First-principles data

[DFT-r2SCAN] rhombohedral magnesium platinum fluoride MgPtF6 (space group R-3, #148): heat of formation = -2.42 eV per atom
[DFT-r2SCAN] tetragonal NbMn2Ni9 intermetallic (space group P4/mmm, #123) (remark: the magnetic order is undecided): net magnetic moment μ = 0.93 μ_B/atom
[Boltzmann equation in r2SCAN+rVV10] tetragonal yttrium telluride Y4Te7 (space group P-42m, #111) (remark: without scattering by electrons; metallic, and in good metals electrons carry most of the heat; the lattice part leaves out scattering by electrons, so may be too high): anisotropy factor κ_lat(max)/κ_lat(min) at T = 300 K from the BTE with the r2SCAN meta-GGA = 1.25, lattice contribution to the thermal conductivity along the least conducting axis at 300 K, calculated by solving the BTE with the r²SCAN functional = 2.57 W m-1 K-1, mean phonon thermal conductivity κ_ph at 300 K calculated using r2SCAN with van der Waals corrections = 2.99 W m-1 K-1
[r2SCAN+rVV10] tetragonal Al2CS (space group I-42d, #122): heat of formation = -0.72 eV per atom